Pt5 W1 (space group P$\bar{6}$2m)
functional: PET-OMAD-S (machine-learned potential)
arithmetic mean of the Voigt and Reuss shear moduli: 75.02 GPa
Hill Young's modulus E$_{H}$: 206.4 GPa
stiffness matrix element C11: 390.2 GPa
stiffness matrix element C12: 233.7 GPa
stiffness matrix element C13: 202.9 GPa
stiffness matrix element C33: 435.6 GPa

NiSiP2 (space group P-4m2), P-4m2 order
functional: PBEsol
volume per atom: 16.5 Å3/atom

Bi1 Sb1 Se3 (space group P2$_{1}$/m)
functional: evGW@r2SCAN
calculated direct gap E$_{g}$,dir: 0.899 eV

Ga1 S4 V2 (space group I4$_{1}$/amd)
functional: EV93
magnetic moment: 0.00 μ_B/atom